Calculations on a substitutional Hg impurity at the Hf site (Hg_Hf) in monoclinic hafnia (space group P2_1/c, #14) (spin magnetic moments of 0 and 1 μB in charge states 0 and -1, respectively) with r2SCAN + one-dimensional multiphonon theory with HSE06 coupling (remark: a lower electronic state was found; one vibration describes it poorly; the host also self-traps holes; near or past the s-wave limit, so it only shows fast capture; such values missed their lab check badly, and real capture can be far faster) yield a direct multiphonon capture cross-section at 300 K (hole capture at charge -1) of 3.5e-14 cm².